Calculated properties

At the PBEsol level, the band of the antisymmetric C-H stretch of CH3 bonded to Al and Hf (one mode per cell) at the reacting site after the step O-H* + AlMe3 → O-AlMe2* + CH4 on hydroxyl-terminated monoclinic HfO<sub>2</sub>(-111) with 2.3 terminal and 2.3 bridged OH per nm² (cell area 1.3 nm²) (remark: not checked against measurements; the product may have lower forms) shows an infrared intensity (per cell, field normal to the surface) of 0.2 km/mol.